Computed values

At the RPBE-D3//r2SCAN+rVV10 level, SiH4 adsorbed on bare Si(100), with buckled dimers (p(2×2)) (coverage 0.85 per nm², intact) (remark: the same calculation in r2SCAN+rVV10 missed its lab check; at best metastable, as a reacted form is lower in r2SCAN+rVV10) shows an adsorption energy (negative if bound) of -0.27 eV.
According to PBEsol on r2SCAN geometries, migration of the Cu interstitial in hafnium diboride in #191 (remark: not checked against measurements) has a migration barrier (within the (001) plane) of 2.44 eV, a migration barrier (in all three dimensions) of 2.68 eV, an energy of the true interstitial above the lowest form, where it takes a host atom's site of 2.09 eV and a migration barrier as a true interstitial, never resting on a host atom's site of 0.36 eV.
According to detailed balance with unit sticking on rev-vdW-DF2, SiBr2 adsorbed on Mo(110) (remark: this method missed its lab check on binding energies; some starts fell apart, so it may be short-lived) has a log10 of the desorption rate constant in s⁻¹ (200 °C) of -17.5, a log10 of the desorption rate constant in s⁻¹ (300 °C) of -11.6 and a log10 of the desorption rate constant in s⁻¹ (400 °C) of -7.4.
According to RPBE on rescaled rev-vdW-DF2 geometries, Ta-substituted RuAl(100) (Al-terminated, one Al → Ta, site depth 5.8 Å) (remark: the same calculation in rev-vdW-DF2 missed its lab check on pure metals) has a substitution energy (Ta taken from solid Ta, Al returned to solid Al) of -0.49 eV.
At the r2SCAN+rVV10 level, methanol adsorbed on clean InP(110) (adsorbed without dissociation, 0.68/nm²) shows a shortest bond from adsorbate O to surface In of 2.31 Å, a largest change in C-O bond length on adsorption of 0.020 Å, a largest change in O-H bond length on adsorption of 0.017 Å and a largest change in C-H bond length on adsorption of -0.007 Å.
At the r2SCAN+rVV10 level, single Pd atom on suspended pristine single-layer 1H-MoS$_{2}$, 6% biaxial tension applied (remark: not checked against measurements; assumes that the spin changes freely) shows a barrier to pass through the sheet from where it lands of 2.22 eV.
According to r2SCAN, an O atom (bonded to 1 In, 1 Ga and 2 Zn; to 2 In, 1 Ga and 1 Zn without the defect; 3.87 Å from the defect) at interstitial H (charge +1; as a hydroxyl; nearest metals Zn at 2.4 Å, Zn at 2.5 Å, Zn at 2.6 Å, Ga at 2.6 Å and In at 2.6 Å) in amorphous InGaZnO$_{4}$ quenched at 270 K/ps (remark: not checked against measurements; a learned potential made the glass; without the cell's charged background, about 0.2 eV higher per unit of positive charge; with the core hole its sign may differ) has an initial-state O 1s binding-energy shift (relative to its element's mean in the defect-free film) of 0.12 eV and an initial-state O 1s binding-energy shift (relative to the same atom without the defect) of 0.38 eV.
At the r2SCAN on HSE06 geometries level, B on Si's site next to N on O's site in alpha-quartz SiO2 in P3221 (charge -1, spin 1/2, about C1 symmetry, nucleus: O with 2 Si at 1.60 to 1.63 Å, 2.73 Å from the atom with the most spin, the higher in isotropic coupling's size of 2 such) (remark: in a test radical the isotropic part was over 25% off the all-electron value) shows an isotropic ¹⁷O hyperfine coupling a of -6.46 MHz and an axial ¹⁷O hyperfine coupling b (A∥ = a + 2b) of -5.79 MHz.